At the r²SCAN level, LuPtGa [Pnma] shows a number of 5d electrons per lutetium atom in filled states of 2.1, a centroid of the occupied Lu 5d PDOS (EF = 0) of -3.14 eV, a number of 4f electrons per lutetium atom in filled states of 14, a centroid of the occupied Lu 4f PDOS (EF = 0) of -5.04 eV, a number of 5d electrons per platinum atom in filled states of 8.9 and a centroid of the occupied Pt 5d PDOS (EF = 0) of -3.82 eV.
According to r²SCAN, Ba1 F6 Li1 Sc1 [#163] has a number of 5p electrons per barium atom in filled states of 5.9, a normalized first moment of the occupied Ba 5p projected density of states about the VBM of -8.10 eV, a number of 3d electrons per scandium atom in filled states of 1.0, a normalized first moment of the occupied Sc 3d projected density of states about the VBM of -1.66 eV, a number of 2p electrons per fluorine atom in filled states of 5.7 and a normalized first moment of the occupied F 2p projected density of states about the VBM of -0.96 eV.
At the r2SCAN+U+rVV10 level, Ag1 Br6 Mn1 Rb1 [#149] shows a number of 4p electrons per bromine atom in filled states of 5.5 and a normalized first moment of the occupied Br 4p projected density of states about the VBM of -1.86 eV.
According to r²SCAN, Ga5 Ru6 Zn1 [#65] has a number of 4p electrons per gallium atom in filled states of 2.1 and a centroid of the occupied Ga 4p PDOS (EF = 0) of -3.93 eV.
According to r2SCAN+U, BaMn2(PO4)2 [R-3] has a number of 5p electrons per barium atom in filled states of 6.0, a normalized first moment of the occupied Ba 5p projected density of states about the VBM of -11.06 eV, a number of 3d electrons per manganese atom in filled states of 5.2, a normalized first moment of the occupied Mn 3d projected density of states about the VBM of -2.18 eV, a number of 3p electrons per phosphorus atom in filled states of 1.1 and a normalized first moment of the occupied P 3p projected density of states about the VBM of -5.82 eV.
At the r2SCAN+rVV10 level, Br4 Cl2 Re1 Tl2 [#12] shows a number of 6s electrons per thallium atom in filled states of 2.0, a normalized first moment of the occupied Tl 6s projected density of states about the VBM of -3.85 eV, a number of 6p electrons per thallium atom in filled states of 0.8, a number of 5d electrons per rhenium atom in filled states of 5.1, a normalized first moment of the occupied Re 5d projected density of states about the VBM of -2.90 eV and a number of 4p electrons per bromine atom in filled states of 5.3.
According to r²SCAN, Ge2 Mn1 S14 Y6 [#143] has a number of 4d electrons per yttrium atom in filled states of 1.7, a number of 3d electrons per manganese atom in filled states of 5.3, a normalized first moment of the occupied Mn 3d projected density of states about the VBM of -2.59 eV, a number of 4s electrons per germanium atom in filled states of 1.2, a normalized first moment of the occupied Ge 4s projected density of states about the VBM of -10.71 eV and a number of 4p electrons per germanium atom in filled states of 2.2.
According to r²SCAN, Ag3 Al3 Ca1 [#11] has a number of 4d electrons per silver atom in filled states of 9.8, a centroid of the occupied Ag 4d PDOS (EF = 0) of -5.36 eV, a number of 3p electrons per aluminum atom in filled states of 2.5 and a centroid of the occupied Al 3p PDOS (EF = 0) of -3.30 eV.